DFT results

* orthorhombic CaZn$_{2}$Ga (space group Amm2, #38): r²SCAN energy of formation -0.36 eV/atom
* orthorhombic Ba$_{4}$Y$_{2}$Cu$_{6}$NiO$_{15}$ (space group Amm2, #38): r²SCAN energy of formation -1.99 eV/atom
* orthorhombic Hf$_{4}$AlN$_{2}$ (space group Cmcm, #63): GGA-PBEsol energy of formation -1.21 eV/atom
* YTi3N4 (space group Pm-3m): r2SCAN+rVV10 energy of formation -1.77 eV/atom
* orthorhombic YCu$_{5}$Si$_{3}$ (space group Cmcm, #63): r²SCAN energy of formation -0.29 eV/atom
* triclinic La$_{17}$TmBi$_{6}$O$_{36}$ (space group P1, #1): r2SCANh energy of formation -3.07 eV/atom
* tetragonal PtZnGa (space group P4$_{2}$/mmc, #131): r²SCAN energy of formation -0.54 eV/atom
* SmAg3Se3 (space group R-3): r²SCAN energy of formation -0.86 eV/atom